Computed values

compound, case, functional, remark, smallest W-Rh spacing around the W solute [Å], Bader charge on the W solute atom [e], Hirshfeld magnetic moment of the W solute [Bohr magnetons], site volume of the W solute from Voronoi tessellation [Å3]
"W at the Rh/β-Si3N4 coincidence phase boundary, (111) plane of Rh against (0001) plane of β-Si3N4", "most favorable segregation site, 1 solute per 1.56 nm², supercell with 25:3 surface cells, rotation angle 30°, in-plane strains in Si3N4 of 2% and 2%", r2SCAN, "an idealized interface, with no sites tried inside the Si3N4", 2.64, 1.22, 0.00, 13.5